Compound & Space group & Functional & Remark & Formation energy [eV atom⁻¹] \\
\hline
ZrSiC2 & P63mc & vdW-DF-cx & - & -0.02 \\
titanium niobium molybdenum nitride (TiNb$_2$MoN$_4$) & #156 & DFT-PBEsol & - & -1.46 \\
copper beryllium phosphide (CuBeP) & #129 & WC & doubtful: it includes the strain energy of another functional's geometry & -0.05 \\
MoReSe4 & P21/m & MACE-MPA-0 (machine-learned potential) & doubtful: it includes the strain energy of another functional's geometry & -0.43 \\